| compound | case | functional | remark | result |
|---|---|---|---|---|
| amorphous In-Ga-Zn oxide (In:Ga:Zn = 2:1:3) | O atom (bonded to 1 Ga and 3 Zn; 3.13 Å from the defect) at an O vacancy (charge 0; the missing O was bonded to 1 In and 2 Zn; nearest metals Zn at 1.2 Å, In at 1.8 Å, Zn at 2.5 Å, Zn at 3.3 Å and Zn at 3.3 Å) | r2SCAN | not checked against measurements; a learned potential made the glass; with the core hole its sign may differ | initial-state ΔBE(O 1s) vs. the O mean in the defect-free film 0.61 eV; initial-state O 1s core-level binding energy shift relative to the same atom in the defect-free structure 0.16 eV |
| a-In–Ga–Zn–O with cation ratio In:Ga:Zn = 2:1:1 | O atom (bonded to 1 In, 1 Ga and 1 Zn; 3.53 Å from the defect) at an O vacancy with one H 3.7 Å away (charge -1; as H on metal; the missing O was bonded to 1 In, 1 Ga and 1 Zn; the metals nearest to the vacant site are In at 2.2 Å, In at 2.6 Å, Ga at 3.3 Å, Zn at 3.6 Å and Ga at 3.8 Å) | r2SCAN | not checked against measurements; a learned potential made the glass; it may ionize in a larger cell; metals trap two of the electrons, and in HSE06 such forms are almost never as stable as charge +1; includes a lasting rearrangement of the glass; without the cell's charged background, about 0.2 eV higher per unit of positive charge; with the core hole its sign may differ | initial-state ΔBE(O 1s) vs. the O mean in the defect-free film -0.32 eV; initial-state O 1s core-level binding energy shift relative to the same atom in the defect-free structure -0.04 eV |
| a-In-Ga-O (cation ratio In:Ga = 1:5) | O atom (bonded to 3 Ga; 2.92 Å from the defect) at interstitial H (charge -1; as a hydroxyl; nearest metals Ga at 2.2 Å, In at 2.6 Å, Ga at 2.8 Å, Ga at 2.8 Å and Ga at 3.1 Å) | r2SCAN | not checked against measurements; a learned potential made the glass; metals trap two of the electrons, and in HSE06 such forms are almost never as stable as charge +1; includes a lasting rearrangement of the glass; without the cell's charged background, about 0.2 eV higher per unit of positive charge; with the core hole its sign may differ | initial-state ΔBE(O 1s) vs. the O mean in the defect-free film 0.44 eV; initial-state O 1s core-level binding energy shift relative to the same atom in the defect-free structure 0.11 eV |
| a-In–Ga–Zn–O with cation ratio In:Ga:Zn = 1:4:1 | O atom (bonded to 2 In and 1 Ga; 3.12 Å from the defect) at an O vacancy (charge +2; the missing O was bonded to 2 Ga and 2 Zn; nearest metals Ga at 2.0 Å, Zn at 2.4 Å, Ga at 2.8 Å, Zn at 2.9 Å and Zn at 3.3 Å) | r2SCAN | not checked against measurements; a learned potential made the glass; without the cell's charged background, about 0.2 eV higher per unit of positive charge; with the core hole its sign may differ | initial-state ΔBE(O 1s) vs. the O mean in the defect-free film 0.17 eV; initial-state O 1s core-level binding energy shift relative to the same atom in the defect-free structure -0.06 eV |
| a-In–Ga–Zn–O with cation ratio In:Ga:Zn = 2:1:2 | O atom (bonded to 2 In and 2 Zn; 3.02 Å from the defect) at an O vacancy (charge 0; the missing O was bonded to 1 Ga and 3 Zn; nearest metals Zn at 1.2 Å, Ga at 1.9 Å, Zn at 2.3 Å, Zn at 2.6 Å and Zn at 3.6 Å) | r2SCAN | not checked against measurements; a learned potential made the glass; with the core hole its sign may differ | initial-state ΔBE(O 1s) vs. the O mean in the defect-free film -0.67 eV; initial-state O 1s core-level binding energy shift relative to the same atom in the defect-free structure -0.05 eV |
| a-In–Ga–Zn–O with cation ratio In:Ga:Zn = 1:3:6 | O atom (bonded to 1 In, 1 Ga and 2 Zn; to 1 Ga and 3 Zn without the defect; 3.67 Å from the defect) at interstitial H (charge +1; as a hydroxyl; nearest metals Zn at 2.4 Å, Zn at 2.4 Å, Zn at 2.5 Å, Ga at 2.6 Å and Zn at 2.6 Å) | r2SCAN | not checked against measurements; a learned potential made the glass; without the cell's charged background, about 0.2 eV higher per unit of positive charge; with the core hole its sign may differ | initial-state ΔBE(O 1s) vs. the O mean in the defect-free film 0.26 eV; initial-state O 1s core-level binding energy shift relative to the same atom in the defect-free structure 0.53 eV |
| a-In-Zn-O (cation ratio In:Zn = 5:1) | O atom (neighbours In at 2.22 Å (which has 6 O), In at 2.22 Å (5 O), In at 2.25 Å (6 O), In at 2.29 Å (5 O); 2.43 Å from the defect) at an O vacancy (charge +2; the missing O was bonded to 3 In; nearest metals In at 2.3 Å, In at 2.4 Å, In at 2.4 Å, In at 3.2 Å and In at 3.5 Å) | r2SCAN | not checked against measurements; a learned potential made the glass; without the cell's charged background, about 0.2 eV higher per unit of positive charge; with the core hole its sign may differ | initial-state ΔBE(O 1s) vs. the O mean in the defect-free film 0.53 eV; initial-state O 1s core-level binding energy shift relative to the same atom in the defect-free structure 0.60 eV |
| a-In-Zn-O (cation ratio In:Zn = 2:1) | O atom (bonded to 2 In and 1 Zn; to 2 In and 2 Zn without the defect; 3.01 Å from the defect) at an O vacancy (charge 0; the missing O was bonded to 3 In; nearest metals In at 1.3 Å, In at 1.7 Å, In at 3.4 Å, Zn at 3.5 Å and In at 3.5 Å) | r2SCAN | not checked against measurements; a learned potential made the glass; the structure isn't a minimum in HSE06; it may ionize in a larger cell; includes a lasting rearrangement of the glass; with the core hole its sign may differ | initial-state ΔBE(O 1s) vs. the O mean in the defect-free film -0.41 eV; initial-state O 1s core-level binding energy shift relative to the same atom in the defect-free structure -0.28 eV |
| a-In-Ga-O (cation ratio In:Ga = 3:1) | O atom (bonded to 4 In; 2.75 Å from the defect) at an O vacancy with one H 2.3 Å away (charge -1; as H on metal; the missing O was bonded to 3 In; the metals nearest to the vacant site are In at 1.3 Å, In at 2.0 Å, In at 2.5 Å, In at 3.7 Å and In at 3.8 Å) | r2SCAN | not checked against measurements; a learned potential made the glass; the structure isn't a minimum in HSE06; it may ionize in a larger cell; metals trap two of the electrons, and in HSE06 such forms are almost never as stable as charge +1; without the cell's charged background, about 0.2 eV higher per unit of positive charge; with the core hole its sign may differ | initial-state ΔBE(O 1s) vs. the O mean in the defect-free film -0.03 eV; initial-state O 1s core-level binding energy shift relative to the same atom in the defect-free structure -0.14 eV |
| amorphous InGaZnO4 of low density (5.24 g/cm³) | O atom (neighbours Ga at 1.78 Å (which has 4 O), Ga at 1.89 Å (4 O), Zn at 1.93 Å (4 O); 3.51 Å from the defect) at an O vacancy with one H 4.2 Å away (charge -1; as H on metal; the missing O was bonded to 2 In and 1 Zn; the metals nearest to the vacant site are In at 1.6 Å, In at 1.8 Å, Zn at 2.2 Å, Zn at 2.6 Å and In at 3.4 Å) | r2SCAN | not checked against measurements; a learned potential made the glass; metals trap two of the electrons, and in HSE06 such forms are almost never as stable as charge +1; without the cell's charged background, about 0.2 eV higher per unit of positive charge; with the core hole its sign may differ | initial-state ΔBE(O 1s) vs. the O mean in the defect-free film -0.41 eV; initial-state O 1s core-level binding energy shift relative to the same atom in the defect-free structure -0.69 eV |
| a-In-Ga-O (cation ratio In:Ga = 1:2) | O atom (bonded to 3 Ga; 2.89 Å from the defect) at an O vacancy holding one H (charge -1; as H on metal; the missing O was bonded to 3 Ga; nearest metals Ga at 1.6 Å, In at 2.2 Å, Ga at 2.3 Å, Ga at 2.9 Å and Ga at 3.4 Å) | r2SCAN | not checked against measurements; a learned potential made the glass; metals trap two of the electrons, and in HSE06 such forms are almost never as stable as charge +1; without the cell's charged background, about 0.2 eV higher per unit of positive charge; with the core hole its sign may differ | initial-state ΔBE(O 1s) vs. the O mean in the defect-free film -0.01 eV; initial-state O 1s core-level binding energy shift relative to the same atom in the defect-free structure -0.08 eV |
| non-crystalline HfO₂ layer over a non-crystalline InGaZnO₄ underlayer | model's only O atom bonded to two Hf and two In in the amorphous HfO2 in a stack | PBEsol on HSE06 geometries | atoms' shifts narrowly missed their lab check; one small model of the interface | oxygen 1s core-level binding-energy shift (initial state) from the average over the amorphous HfO₂ interior 0.68 eV |
| a-Ga-Zn-O (cation ratio Ga:Zn = 1:1) | O atom (bonded to 2 Ga and 1 Zn; 3.67 Å from the defect) at interstitial H (charge -1; as a hydroxyl; nearest metals Zn at 2.3 Å, Zn at 2.5 Å, Zn at 2.6 Å, Zn at 2.6 Å and Ga at 2.8 Å) | r2SCAN | not checked against measurements; a learned potential made the glass; metals trap two of the electrons; without the cell's charged background, about 0.2 eV higher per unit of positive charge; with the core hole its sign may differ | initial-state ΔBE(O 1s) vs. the O mean in the defect-free film 0.32 eV; initial-state O 1s core-level binding energy shift relative to the same atom in the defect-free structure 0.03 eV |
| a-In–Ga–Zn–O with cation ratio In:Ga:Zn = 2:3:1 | O atom (bonded to 2 In and 2 Zn; 3.74 Å from the defect) at an O vacancy (charge +2; the missing O was bonded to 1 In and 2 Ga; nearest metals Ga at 1.9 Å, In at 2.0 Å, Ga at 2.2 Å, In at 2.9 Å and Ga at 3.6 Å) | r2SCAN | not checked against measurements; a learned potential made the glass; includes a lasting rearrangement of the glass; without the cell's charged background, about 0.2 eV higher per unit of positive charge; with the core hole its sign may differ | initial-state ΔBE(O 1s) vs. the O mean in the defect-free film 0.04 eV; initial-state O 1s core-level binding energy shift relative to the same atom in the defect-free structure 0.10 eV |
| amorphous In-Ga-Zn oxide (In:Ga:Zn = 5:1:6) | O atom (bonded to 1 In, 1 Ga and 2 Zn; 3.66 Å from the defect) at interstitial H (charge -1; as H on metal; nearest metals Zn at 1.7 Å, In at 1.9 Å, Zn at 2.2 Å, Zn at 3.3 Å and Zn at 3.3 Å) | r2SCAN | not checked against measurements; a learned potential made the glass; usually not the lowest form at this charge; without the cell's charged background, about 0.2 eV higher per unit of positive charge; with the core hole its sign may differ | initial-state ΔBE(O 1s) vs. the O mean in the defect-free film 0.21 eV; initial-state O 1s core-level binding energy shift relative to the same atom in the defect-free structure -0.29 eV |
| amorphous Ga-Zn oxide (Ga:Zn = 1:5) | O atom (bonded to 1 Ga and 2 Zn; 3.61 Å from the defect) at an O vacancy (charge 0; the missing O was bonded to 1 Ga and 3 Zn; nearest metals Ga at 1.4 Å, Zn at 1.7 Å, Zn at 2.0 Å, Zn at 2.3 Å and Zn at 3.4 Å) | r2SCAN | not checked against measurements; a learned potential made the glass; with the core hole its sign may differ | initial-state ΔBE(O 1s) vs. the O mean in the defect-free film -0.13 eV; initial-state O 1s core-level binding energy shift relative to the same atom in the defect-free structure 0.05 eV |
| a-In–Ga–Zn–O with cation ratio In:Ga:Zn = 3:2:1 | O atom (bonded to 3 In and 1 Ga; 3.94 Å from the defect) at interstitial H (charge -1; as a hydroxyl; nearest metals Ga at 2.4 Å, In at 2.8 Å, Zn at 2.9 Å, Zn at 3.0 Å and Ga at 3.6 Å) | r2SCAN | not checked against measurements; a learned potential made the glass; it may ionize in a larger cell; metals trap two of the electrons, and in HSE06 such forms are almost never as stable as charge +1; includes a lasting rearrangement of the glass; without the cell's charged background, about 0.2 eV higher per unit of positive charge; with the core hole its sign may differ | initial-state ΔBE(O 1s) vs. the O mean in the defect-free film 0.17 eV; initial-state O 1s core-level binding energy shift relative to the same atom in the defect-free structure -0.37 eV |
| a-In-Zn-O (cation ratio In:Zn = 1:2) | O atom (bonded to 2 In and 2 Zn; 2.92 Å from the defect) at an O vacancy holding one H (charge +1; as H on metal; the missing O was bonded to 1 In and 3 Zn; nearest metals Zn at 1.7 Å, Zn at 2.0 Å, Zn at 2.3 Å, In at 2.8 Å and In at 3.1 Å) | r2SCAN | not checked against measurements; a learned potential made the glass; includes a lasting rearrangement of the glass; without the cell's charged background, about 0.2 eV higher per unit of positive charge; with the core hole its sign may differ | initial-state ΔBE(O 1s) vs. the O mean in the defect-free film 0.13 eV; initial-state O 1s core-level binding energy shift relative to the same atom in the defect-free structure -0.04 eV |
| amorphous In-Ga oxide (In:Ga = 1:1) | O atom (bonded to 2 In and 1 Ga; 2.97 Å from the defect) (the lower in shift of 2 such) at an O vacancy (charge +2; the missing O was bonded to 1 In and 2 Ga; nearest metals Ga at 1.7 Å, Ga at 1.8 Å, In at 2.1 Å, Ga at 2.9 Å and Ga at 3.2 Å) | r2SCAN | not checked against measurements; a learned potential made the glass; includes a lasting rearrangement of the glass; without the cell's charged background, about 0.2 eV higher per unit of positive charge; with the core hole its sign may differ | initial-state ΔBE(O 1s) vs. the O mean in the defect-free film -0.39 eV; initial-state O 1s core-level binding energy shift relative to the same atom in the defect-free structure 0.05 eV |
| amorphous In-Ga-Zn oxide (In:Ga:Zn = 1:3:2) | O atom (bonded to 2 In, 1 Ga and 1 Zn; 4.00 Å from the defect) at interstitial H (charge -1; as a hydroxyl; nearest metals Ga at 2.4 Å, Ga at 2.7 Å, Ga at 2.7 Å, Zn at 2.7 Å and Zn at 2.7 Å) | r2SCAN | not checked against measurements; a learned potential made the glass; metals trap two of the electrons, and in HSE06 such forms are almost never as stable as charge +1; includes a lasting rearrangement of the glass; without the cell's charged background, about 0.2 eV higher per unit of positive charge; with the core hole its sign may differ | initial-state ΔBE(O 1s) vs. the O mean in the defect-free film 0.30 eV; initial-state O 1s core-level binding energy shift relative to the same atom in the defect-free structure 0.07 eV |
| amorphous In-Ga-Zn oxide (In:Ga:Zn = 3:1:1) | O atom (bonded to 1 In, 1 Ga and 2 Zn; 3.34 Å from the defect) at an O vacancy (charge +2; the missing O was bonded to 2 In and 2 Zn; nearest metals In at 2.0 Å, In at 2.2 Å, Zn at 2.6 Å, Zn at 2.9 Å and Zn at 3.1 Å) | r2SCAN | not checked against measurements; a learned potential made the glass; includes a lasting rearrangement of the glass; without the cell's charged background, about 0.2 eV higher per unit of positive charge; with the core hole its sign may differ | initial-state ΔBE(O 1s) vs. the O mean in the defect-free film 0.46 eV; initial-state O 1s core-level binding energy shift relative to the same atom in the defect-free structure 0.07 eV |
| amorphous In-Ga-Zn oxide (In:Ga:Zn = 5:1:3) | O atom (bonded to 1 In and 2 Ga; 2.82 Å from the defect) at interstitial H (charge -1; as H on metal; nearest metals Zn at 1.7 Å, In at 1.9 Å, Zn at 2.5 Å, Ga at 2.9 Å and In at 3.2 Å) | r2SCAN | not checked against measurements; a learned potential made the glass; usually not the lowest form at this charge; without the cell's charged background, about 0.2 eV higher per unit of positive charge; with the core hole its sign may differ | initial-state ΔBE(O 1s) vs. the O mean in the defect-free film 0.56 eV; initial-state O 1s core-level binding energy shift relative to the same atom in the defect-free structure -0.04 eV |
| a-Ga-Zn-O (cation ratio Ga:Zn = 2:1) | O atom (bonded to 1 Ga and 2 Zn; 3.38 Å from the defect) at an O vacancy holding one H (charge +1; as H on metal; the missing O was bonded to 3 Ga; nearest metals Ga at 1.7 Å, Ga at 2.1 Å, Ga at 3.0 Å, Ga at 3.0 Å and Zn at 3.1 Å) | r2SCAN | not checked against measurements; a learned potential made the glass; without the cell's charged background, about 0.2 eV higher per unit of positive charge; with the core hole its sign may differ | initial-state ΔBE(O 1s) vs. the O mean in the defect-free film -0.38 eV; initial-state O 1s core-level binding energy shift relative to the same atom in the defect-free structure 0.01 eV |
| a-In-Zn-O (cation ratio In:Zn = 1:1) | O atom (bonded to 2 In and 1 Zn; to 3 In and 1 Zn without the defect; 3.95 Å from the defect) at an O vacancy with one H 2.0 Å away (charge -1; as H on metal; the missing O was bonded to 3 In and 1 Zn; the metals nearest to the vacant site are Zn at 1.5 Å, In at 2.0 Å, In at 2.3 Å, In at 2.8 Å and In at 3.0 Å) | r2SCAN | not checked against measurements; a learned potential made the glass; it may ionize in a larger cell; metals trap two of the electrons, and in HSE06 such forms are almost never as stable as charge +1; without the cell's charged background, about 0.2 eV higher per unit of positive charge; with the core hole its sign may differ | initial-state ΔBE(O 1s) vs. the O mean in the defect-free film -0.26 eV; initial-state O 1s core-level binding energy shift relative to the same atom in the defect-free structure -0.46 eV |
| amorphous Ga2O3 | O atom (bonded to 3 Ga; 3.56 Å from the defect) at interstitial H (charge +1; as a hydroxyl; nearest metals Ga at 2.5 Å, Ga at 2.5 Å, Ga at 2.6 Å, Ga at 2.8 Å and Ga at 2.8 Å) | r2SCAN | not checked against measurements; a learned potential made the glass; without the cell's charged background, about 0.2 eV higher per unit of positive charge; with the core hole its sign may differ | initial-state ΔBE(O 1s) vs. the O mean in the defect-free film -0.17 eV; initial-state O 1s core-level binding energy shift relative to the same atom in the defect-free structure -0.01 eV |
| a-In–Ga–Zn–O with cation ratio In:Ga:Zn = 10:1:1 | O atom (bonded to 3 In and 1 Zn; 3.93 Å from the defect) at interstitial H (charge -1; as H on metal; nearest metals Ga at 1.6 Å, In at 2.9 Å, In at 3.1 Å, Zn at 3.2 Å and In at 3.3 Å) | r2SCAN | not checked against measurements; a learned potential made the glass; the structure isn't a minimum in HSE06; usually not the lowest form at this charge; without the cell's charged background, about 0.2 eV higher per unit of positive charge; with the core hole its sign may differ | initial-state ΔBE(O 1s) vs. the O mean in the defect-free film 0.09 eV; initial-state O 1s core-level binding energy shift relative to the same atom in the defect-free structure 0.02 eV |
| a-Ga-Zn-O (cation ratio Ga:Zn = 1:2) | O atom (bonded to 3 Ga; 3.29 Å from the defect) at interstitial H (charge +1; as a hydroxyl; nearest metals Zn at 2.4 Å, Zn at 2.4 Å, Zn at 2.4 Å, Ga at 2.6 Å and Zn at 2.8 Å) | r2SCAN | not checked against measurements; a learned potential made the glass; includes a lasting rearrangement of the glass; without the cell's charged background, about 0.2 eV higher per unit of positive charge; with the core hole its sign may differ | initial-state ΔBE(O 1s) vs. the O mean in the defect-free film 0.22 eV; initial-state O 1s core-level binding energy shift relative to the same atom in the defect-free structure 0.08 eV |
| a-In-Ga-O (cation ratio In:Ga = 2:1) | O atom (bonded to 1 In and 2 Ga; 3.16 Å from the defect) at an O vacancy (charge +2; the missing O was bonded to 2 In and 1 Ga; nearest metals Ga at 2.1 Å, In at 2.3 Å, In at 2.4 Å, In at 3.4 Å and In at 3.6 Å) | r2SCAN | not checked against measurements; a learned potential made the glass; without the cell's charged background, about 0.2 eV higher per unit of positive charge; with the core hole its sign may differ | initial-state ΔBE(O 1s) vs. the O mean in the defect-free film 0.53 eV; initial-state O 1s core-level binding energy shift relative to the same atom in the defect-free structure 0.10 eV |
| a-In–Ga–Zn–O with cation ratio In:Ga:Zn = 4:1:1 | O atom (bonded to 1 In, 1 Ga and 2 Zn; 3.11 Å from the defect) at an O vacancy (charge +2; the missing O was bonded to 2 In, 1 Ga and 1 Zn; nearest metals Zn at 2.2 Å, Ga at 2.3 Å, In at 2.5 Å, In at 2.5 Å and Ga at 3.2 Å) | r2SCAN | not checked against measurements; a learned potential made the glass; includes a lasting rearrangement of the glass; without the cell's charged background, about 0.2 eV higher per unit of positive charge; with the core hole its sign may differ | initial-state ΔBE(O 1s) vs. the O mean in the defect-free film -0.03 eV; initial-state O 1s core-level binding energy shift relative to the same atom in the defect-free structure -0.17 eV |
| a-In–Ga–Zn–O with cation ratio In:Ga:Zn = 1:1:2 | O atom (bonded to 1 In, 1 Ga and 2 Zn; 3.30 Å from the defect) at an O vacancy holding one H (charge +1; as H on metal; the missing O was bonded to 1 Ga and 3 Zn; nearest metals Zn at 1.8 Å, Zn at 1.8 Å, Zn at 2.2 Å, Ga at 2.7 Å and Zn at 3.3 Å) | r2SCAN | not checked against measurements; a learned potential made the glass; without the cell's charged background, about 0.2 eV higher per unit of positive charge; with the core hole its sign may differ | initial-state ΔBE(O 1s) vs. the O mean in the defect-free film 0.74 eV; initial-state O 1s core-level binding energy shift relative to the same atom in the defect-free structure 0.26 eV |
| a-In-Zn-O (cation ratio In:Zn = 1:3) | O atom (bonded to 4 Zn; 3.91 Å from the defect) at interstitial H (charge +1; as a hydroxyl; nearest metals Zn at 2.3 Å, Zn at 2.4 Å, Zn at 2.5 Å, Zn at 2.8 Å and In at 3.3 Å) | r2SCAN | not checked against measurements; a learned potential made the glass; includes a lasting rearrangement of the glass; without the cell's charged background, about 0.2 eV higher per unit of positive charge; with the core hole its sign may differ | initial-state ΔBE(O 1s) vs. the O mean in the defect-free film -0.18 eV; initial-state O 1s core-level binding energy shift relative to the same atom in the defect-free structure -0.03 eV |
| a-Ga-Zn-O (cation ratio Ga:Zn = 5:1) | O atom (bonded to 2 Ga and 1 Zn; 3.82 Å from the defect) at interstitial H (charge -1; as a hydroxyl; nearest metals Ga at 2.3 Å, Ga at 2.5 Å, Ga at 2.6 Å, Zn at 2.7 Å and Ga at 2.9 Å) | r2SCAN | not checked against measurements; a learned potential made the glass; metals trap two of the electrons; without the cell's charged background, about 0.2 eV higher per unit of positive charge; with the core hole its sign may differ | initial-state ΔBE(O 1s) vs. the O mean in the defect-free film -0.63 eV; initial-state O 1s core-level binding energy shift relative to the same atom in the defect-free structure -0.46 eV |